Calculated properties

the learned potential PET-MAD (on structures that it relaxed and DFT didn't) predicts that NaWAsO6 in P312 (ion: Na, by: vacancy) has an Em for Na vacancy migration (ML potential) of 1.09 eV and a 3D percolation barrier for sodium vacancy hopping, computed with a machine-learning force field (MLFF) of 2.00 eV.